Na3CuO2 (Ibam) by DFT (r2SCAN) → electron density-of-states effective mass 0.79 m₀, electron effective density of states (Nc) at room temperature 1.8e+19 per cm³, energy difference between the first and second conduction bands 1.50 eV, m_h* 1.5 m₀, effective hole mass for density of states calculations 2.0 m₀, hole effective density of states (Nv) at room temperature 7.3e+19 per cm³